Task: estimate the r²SCAN result for an In atom (bonded to 5 O; 3.04 Å from the defect) at interstitial H (charge -1; as a hydroxyl; nearest metals In at 2.5 Å, In at 2.6 Å, In at 2.6 Å, In at 2.7 Å and In at 3.0 Å) in amorphous In-Zn oxide (In:Zn = 5:1) (remark: not checked against measurements; a learned potential made the glass; it may ionize in a larger cell; metals trap two of the electrons, and in HSE06 such forms are almost never as stable as charge +1; includes a lasting rearrangement of the glass; without the cell's charged background, about 0.2 eV higher per unit of positive charge; with the core hole its sign may differ).
Answer: initial-state In 1s binding-energy shift (relative to its element's mean in the defect-free film) 0.23 eV and initial-state In 1s binding-energy shift (relative to the same atom without the defect) -0.29 eV

Q: What does r²SCAN give for an In atom (bonded to 4 O; 3.92 Å from the defect) at interstitial H (charge +1; as a hydroxyl; nearest metals In at 2.5 Å, In at 2.7 Å, In at 2.7 Å, In at 2.7 Å and Zn at 2.7 Å) in amorphous indium gallium zinc oxide with an atomic ratio of In:Ga:Zn = 2:2:1 (remark: not checked against measurements; a learned potential made the glass; includes a lasting rearrangement of the glass; without the cell's charged background, about 0.2 eV higher per unit of positive charge; with the core hole its sign may differ)?
A: The initial-state In 1s binding-energy shift (relative to its element's mean in the defect-free film) is 0.38 eV and the initial-state In 1s binding-energy shift (relative to the same atom without the defect) is 0.00 eV.

Task: estimate the r²SCAN result for an In atom (bonded to 6 O; 2.70 Å from the defect) at interstitial H (charge +1; as a hydroxyl; nearest metals In at 2.5 Å, In at 2.7 Å, In at 2.7 Å, In at 2.9 Å and In at 3.0 Å) in amorphous InGaO_x (In/Ga = 3/1) (remark: not checked against measurements; a learned potential made the glass; includes a lasting rearrangement of the glass; without the cell's charged background, about 0.2 eV higher per unit of positive charge; with the core hole its sign may differ).
Answer: initial-state In 1s binding-energy shift (relative to its element's mean in the defect-free film) 0.23 eV and initial-state In 1s binding-energy shift (relative to the same atom without the defect) 0.31 eV

Q: What does r²SCAN give for an In atom (bonded to 6 O; 3.94 Å from the defect) at interstitial H (charge +1; as a hydroxyl; nearest metals Zn at 2.4 Å, In at 2.5 Å, Zn at 2.6 Å, In at 2.6 Å and In at 2.7 Å) in amorphous InZnO_x (In/Zn = 1/1) (remark: not checked against measurements; a learned potential made the glass; without the cell's charged background, about 0.2 eV higher per unit of positive charge; with the core hole its sign may differ)?
A: The initial-state In 1s binding-energy shift (relative to its element's mean in the defect-free film) is 0.06 eV and the initial-state In 1s binding-energy shift (relative to the same atom without the defect) is 0.02 eV.